{"compound": "MgHfN2", "space_group": "I41/amd, #141", "method": "DD-r2SCANH with spin-orbit coupling", "theoretical band gap [eV]": 1.96}
{"compound": "ZrFe4P2", "space_group": "P42/mnm, #136", "method": "DFT-r2SCAN", "atomic volume [A^3/atom]": 12.8}